| compound | case | theory | remark | areal density of contacts from the film's O to the electrode's Al [per nm²] | shortest length of contacts from the film's O to the electrode's Al [Å] | mean length of contacts from the film's O to the electrode's Al [Å] | areal density of contacts from the film's Zn to the electrode's Ir [per nm²] | shortest length of contacts from the film's Zn to the electrode's Ir [Å] | mean length of contacts from the film's Zn to the electrode's Ir [Å] |
|---|---|---|---|---|---|---|---|---|---|
| w-ZnO(0001) parallel-plate capacitor (IrAl(110) plates, shorted, V = 0) | 8 cation planes thick, CsCl-type IrAl strained to fit the film, abrupt single-domain model, at the interface that the polarization points toward | r2SCAN+rVV10 | not checked against measurements; the electrode is strained by up to 6.5%; an electrode reconstructed | 2.2 | 1.95 | 1.95 | 11.1 | 2.53 | 2.70 |